* RhAuZn$_2$ in I4/mmm: DFT (r2SCAN) formation energy -0.37 eV atom⁻¹
* La$_2$Co$_2$In in Cmmm: DFT (r2SCAN) resistivity–mean free path product along the worst axis 53.6 ×10⁻¹⁶ Ω m²
* Mg$_3$TaPd$_{12}$ in P4/mmm: DFT (r2SCAN) PDOS(E$_F$) of tantalum 5d orbitals per eV per atom of Ta 0.74, PDOS(E$_F$) of palladium 4d orbitals per eV per atom of Pd 0.77
* Ba$_3$MnMo$_2$O$_9$ in C2: r²SCAN+U paramagnetic Curie temperature θ$_p$ -52 K
* C8H6Br2CuN2 in C2/m: hybrid DFT (HSE06) calculated minimum vertical gap between the valence and conduction bands 2.69 eV
* Pb$_2$PtPuO$_6$ in C2/m: DFT (r2SCAN) splitting between the top valence band and the next same-spin band 0.19 eV
* lanthanum ferrite in Imma: r²SCAN+U shifted to the HSE06 gap E$_{onset}$ (direct absorption, α = 1/μm) 3.73 eV, calculated blueshift of the absorption onset from the bandgap 0.05 eV, E$_{onset}$ (direct absorption, α = 10/μm) 4.00 eV, α$_{dir}$(589 nm) 0.00 per μm, ideal solar cell efficiency η (thickness L = 0.5 μm, direct absorption) 0.5 %
* SrPtIn$_4$ in Pmma: DFT (r2SCAN) minimum Pt–In interatomic distance 2.65 angstrom, minimum Sr–Pt interatomic distance 3.18 angstrom
* Ag$_3$TaS$_4$ in P$\bar{4}$3m: r²SCAN+rVV10 4d orbital population per Ag atom (occupied states) 9.7, barycentre of the filled part of the Ag 4d band referenced to the valence band edge E$_v$ -3.70 eV, 5d orbital population per Ta atom (occupied states) 3.8, 3p orbital population per S atom (occupied states) 4.7, barycentre of the filled part of the S 3p band referenced to the valence band edge E$_v$ -3.16 eV
* CrMn$_2$ in P$\bar{3}$m1: DFT (r2SCAN) ε″ (interband, 3 eV) 14, ε″ (interband, 5 eV) 10
* double perovskite Ca$_2$FeWO$_6$: r²SCAN+U average QTAIM atomic volume of Ca 11.4 Å^3, average QTAIM atomic volume of Fe 9.2 Å^3, average QTAIM atomic volume of W 8.4 Å^3, average QTAIM atomic volume of O 12.9 Å^3
* Sr8AuBi5 in I-4: r²SCAN+rVV10 valence-band hole effective mass within the ab plane 0.98 mₑ, hole effective mass along [001] 1.2 mₑ
* CrPt$_6$Zn in P4/mmm: DFT (r2SCAN) crystallographic density D$_x$ 18.1 g/cc
* Cs$_3$Cu$_2$Br$_5$ in Pnma: r²SCAN+rVV10 formation energy -1.39 eV atom⁻¹
* TlGeF$_3$ in P2$_1$/m: r²SCAN+rVV10 4p orbital population per Ge atom (occupied states) 1.1, barycentre of the filled part of the Ge 4p band referenced to the valence band edge E$_v$ -3.68 eV, 2p orbital population per F atom (occupied states) 5.6, barycentre of the filled part of the F 2p band referenced to the valence band edge E$_v$ -4.34 eV
* FrSn2Cl5 in I4/mcm: r²SCAN+rVV10 ab-plane effective electron mass 0.38 mₑ